Simulation summary

With r2SCAN+rVV10 on rescaled rev-vdW-DF2 geometries, we obtain for O absorbed interstitially just under the Si-terminated Mo3Si(110) surface (the most weakly bound atom of an adsorbed layer of 10.3 O atoms/nm² (7 per cell), with the others left on the surface, most stable site 2.15 to 4.3 Å deep) (remark: the same calculation in rev-vdW-DF2 missed its lab check on pure metals) an energy relative to the O adatom of 3.26 eV.
With r2SCAN+rVV10 on rescaled rev-vdW-DF2 geometries, we obtain for O absorbed interstitially just under the Al-terminated NiAl(100) surface (the most weakly bound atom of an adsorbed layer of 4.5 O atoms/nm² (3 per cell), with the others left on the surface, most stable site up to 2.15 Å deep) (remark: the same calculation in rev-vdW-DF2 missed its lab check on pure metals; the layer reconstructs the surface, and other reconstructions may be lower; a host atom moved far off its site) an energy relative to the O adatom of 2.26 eV.
With RPBE on rescaled rev-vdW-DF2 geometries, we obtain for subsurface O interstitial in Cu(100) (the most weakly bound atom of an adsorbed layer of 5.1 O atoms/nm² (3 per cell), with the others left on the surface, most stable site up to 2.15 Å deep) (remark: the same calculation in rev-vdW-DF2 missed its lab check on pure metals) an energy relative to the O adatom of 1.27 eV.
Calculations on O absorbed interstitially beneath the Ni-terminated (100) surface of δ-phase Ni2Si (axes b < a < c, 1.9 O atoms/nm², most stable site up to 2.15 Å deep) with rev-vdW-DF2 (remark: this method missed its lab check on pure metals; a whole plane shifted sideways, so it may depend on the slab's size) yield an energy relative to the O adatom of 2.24 eV.
Calculations on subsurface interstitial O under the Al-terminated θ-CuAl2(001) surface (the most weakly bound atom of an adsorbed layer of 5.5 O atoms/nm² (4 per cell), with the others left on the surface, most stable site 2.15 to 5 Å deep) with rev-vdW-DF2 (remark: this method missed its lab check on pure metals) yield an energy relative to the O adatom of 1.01 eV.
With BEEF-vdW on rescaled rev-vdW-DF2 geometries, we obtain for subsurface interstitial O under the Si-terminated IrSi(011) surface (axes b < a < c, the most weakly bound atom of an adsorbed layer of 10.2 O atoms/nm² (8 per cell), with the others left on the surface, most stable site 2.15 to 4.3 Å deep) (remark: the same calculation in rev-vdW-DF2 missed its lab check on pure metals; the layer reconstructs the surface, and other reconstructions may be lower) an energy relative to the O adatom of 3.13 eV.
With RPBE on rescaled rev-vdW-DF2 geometries, we obtain for subsurface interstitial O under the Pd(111) surface (the most weakly bound atom of an adsorbed layer of 10.1 O atoms/nm² (6 per cell), with the others left on the surface, most stable site up to 2.15 Å deep) (remark: the same calculation in rev-vdW-DF2 missed its lab check on pure metals; a host atom moved far off its site; metastable, as a structure with a displaced host atom lies lower) an energy relative to the O adatom of -0.09 eV.
Calculations on subsurface O interstitial in Ru(10-11) (the most weakly bound atom of an adsorbed layer of 10.6 O atoms/nm² (7 per cell), with the others left on the surface, most stable site up to 2.15 Å deep) with BEEF-vdW on rescaled rev-vdW-DF2 geometries (remark: the same calculation in rev-vdW-DF2 missed its lab check on pure metals; a host atom moved far off its site) yield an energy relative to the O adatom of 2.10 eV.
With RPBE on rescaled rev-vdW-DF2 geometries, we obtain for subsurface interstitial O under the Rh(111) surface (the most weakly bound atom of an adsorbed layer of 14.2 O atoms/nm² (8 per cell), with the others left on the surface, most stable site 2.15 to 4.3 Å deep) (remark: the same calculation in rev-vdW-DF2 missed its lab check on pure metals) an energy relative to the O adatom of 1.78 eV.